Calculated properties

Crystal; Space group; System; Functional; Li–As separation averaged over 4 neighbours of the defect's lithium atom (64-site supercell, single-k-point sampling) [Å]
zinc-blende GaAs; F-43m; interstitial Li, charge +1, Td symmetry; RPBE at r2SCAN's lattice; 2.507